Within HSE06, Sn on Ga's site with added H near the interface of amorphous SiO2 on β-Ga2O3(-201) (interface 1, 2.6 Å deep in β-Ga₂O₃) (remark: one site in one model; includes a wider rearrangement of the stack; this method missed its lab check) is found to have a (+2/0) charge transition level above the VBM of β-Ga₂O₃ of 3.66 eV.

an O vacancy with 2 N in place of 2 O beside it near the interface of amorphous Al2O3 on β-Ga2O3(-201) (distance from interface 1 into the amorphous Al₂O₃: 1.1 Å) was studied in HSE06 (remark: one site in one model; a metastable level; the defect moves or rebonds away from this site; includes a wider rearrangement of the stack; this method missed its lab check), where its (+1/0) charge transition level above the VBM of β-Ga₂O₃ equals 3.28 eV.